crystal & space group & functional & shear modulus [GPa] & Young's modulus [GPa] & observed \\
\hline
tetragonal AsCuMg & P4/nmm & DFT-r2SCAN & 39 & 102 & - \\
c-boron nitride & - & DFT (LDA) & 404 & 908 & shear modulus 405 GPa (cubic (c-BN)), Young's modulus 900 GPa (cubic) \\
orthorhombic BaRb2SnTe4 & P2_12_12_1 & r²SCAN+rVV10 & 8 & 21 & - \\
monoclinic BiCrO3 (bismuth chromite) & C2/c & r²SCAN+U & 83 & 208 & - \\
Dy2AlVO6 & P21/c & r²SCAN+U & 92 & 242 & - \\
orthorhombic As2Be8GeSe7Si2 & Pmm2 & DFT-r2SCAN & 57 & 139 & - \\
monoclinic FeLa2O6Rh & P2_1/c & DFT-r2SCAN & 69 & 183 & - \\
Cs2PtTe8Se8 & P-4b2 & r²SCAN+rVV10 & 8 & 23 & - \\
Y5Ga2Pb13 & Pm & DFT-r2SCAN & 14 & 39 & - \\
hexagonal Li2O2 & P63/mmc & DFT-r2SCAN & 58 & 140 & - \\
triclinic AlF6Mn & P-1 & r²SCAN+U & 44 & 95 & - \\
tetragonal BeCl20Li18 & P-42m & DFT-r2SCAN & 9 & 25 & - \\
orthorhombic PtRhW & Imm2 & DFT-r2SCAN & 153 & 394 & - \\
tetragonal Ca3Pr5Zn4 & P4/mmm & DFT-r2SCAN & 21 & 52 & - \\
monoclinic CuOTl & C2/c & r²SCAN+U & 5 & 15 & - \\
Cr3MoO6 & R3 & DFT-r2SCAN & 94 & 248 & - \\
hexagonal HfRuSi & P-62m & DFT-r2SCAN & 116 & 295 & - \\
orthorhombic Cu2NbRbTe4 & Ama2 & r²SCAN+rVV10 & 9.3 & 24.6 & - \\
Ru4TlSb9Te3 & R3 & DFT-r2SCAN & 64 & 158 & - \\
trigonal Mg3Mn2Mo7N14OZn3 & P3m1 & DFT-r2SCAN & 140 & 357 & - \\
orthorhombic Ge2HoRh & Immm & DFT-r2SCAN & 53 & 139 & - \\
tetragonal Ga4GeO4 & I-4 & DFT-r2SCAN & 37 & 97 & - \\
SmNiB3C & I-42m & DFT-r2SCAN & 145 & 352 & - \\
tetragonal AlPt5Te2 & I4/mmm & r²SCAN+D4 & 47 & 113 & - \\
monoclinic Ca(IO3)2 (calcium iodate) & P2_1 & r²SCAN+rVV10 & 20 & 50 & - \\
Hf2TiN & Immm & DFT-r2SCAN & 90 & 229 & - \\
orthorhombic Ti3O5 (trititanium pentoxide) & Cmcm & r²SCAN+U & 73 & 195 & - \\
cubic CuZnZr2 & Fm-3m & DFT-r2SCAN & 28 & 77 & - \\
KTP-type FGaKO4P & - & DFT-r2SCAN & 52 & 130 & - \\
orthorhombic Ba2O3Pd & Immm & DFT-r2SCAN & 47 & 122 & - \\
orthorhombic Bi6GaSb3Sr11 & Iba2 & r²SCAN+rVV10 & 22 & 55 & - \\
monoclinic O6SnTa2 & Cm & DFT-r2SCAN & 66 & 153 & - \\